Calculated properties

Within DFT-PBEsol, the 8-formula-unit perovskite CaTiO3 cell containing 2 Y in place of Ca and 1 vacant Ca site (lowest-energy configuration found, zero stress, space group Pm) (remark: not checked against measurements) is found to have a computed band gap of 2.6 eV.